{"formula": "α-quartz SiO2", "sg": "P3221, no. 154", "case": "C interstitial (C_{i}), C1-symmetric defect with net charge -1", "xc": "PBEsol at r2SCAN's lattice", "C–O bond length at the defect [Å]": 1.337}
{"formula": "Ir(111) surface with a 1/4 ML (2×2) oxygen overlayer in fcc hollow sites", "case": "C atom (in C10H10Co2O4; bonded to O and 2 Co, and to Ir of the surface) of reacted dicobalt hexacarbonyl tert-butylacetylene (split into C10H10Co2O4 (on Ir), CO (on Ir and O) and CO2 (with O from the slab, with no bond to the surface)), surface concentration Γ = 0.98 nm⁻²", "xc": "r2SCAN+rVV10", "remark": "other products may be lower", "length of the C–O bond [Å]": 1.18, "min. C-Co bond distance [Å]": 1.94, "longest C-Co bond distance [Å]": 2.00, "adsorbate–surface C–Ir bond length [Å]": 2.11, "height above the topmost non-hydrogen atom of the adsorbate-free surface [Å]": 1.0}